When Pca2₁ ZrO2 with an uncompensated oxygen-vacancy concentration of 1.56% of the O sublattice (epitaxially constrained to the polar phase's 0% biaxially strained (111) plane, in its own most stable orientation, Zr32O63 cell) is calculated with LDA (remark: not checked against measurements), the smallest pseudocubic lattice constant is 5.017 Å, the pseudocubic lattice parameter bpc, with apc ≤ bpc ≤ cpc is 5.021 Å and the largest pseudocubic lattice parameter is 5.211 Å.
We ran PBEsol on HSE06 geometries on the germanium–tin complex (Ge_Si–Sn_Si) in alpha-quartz SiO2 (space group No. 154) (charge -1, spin 1/2, about C1 symmetry, nucleus: Sn with 4 O at 1.97 to 2.08 Å, part of the defect and with the most spin) (remark: a lower, rearranged state exists; the isotropic part lacks core polarization) and found that its ¹¹⁹Sn isotropic hyperfine parameter is -12487 MHz and its axial component b of the tin-119 hyperfine tensor (A∥ = A_iso + 2b) is -134 MHz.